First-principles data

LiTaN2 [I41/amd] / r2SCAN+rVV10 / mean atomic volume 10 Å³ per atom
AcAlO3 [Pm-3m, #221] / DFT (r2SCAN) / mean atomic volume 12 Å³ per atom